First-principles data

Q: What does DFT-PBEsol give for Hg2 Mn3 O8 (space group C2/m, monoclinic)?
A: The density is 7.668 g/cc, the mean nearest-neighbour (NN) spacing is 1.930 Å, the unit cell dimension a is 10.99 Å, the length of lattice vector b is 5.797 Å, the lattice parameter c is 4.942 Å and the ∠(a, c) of the conventional cell is 107.4 °.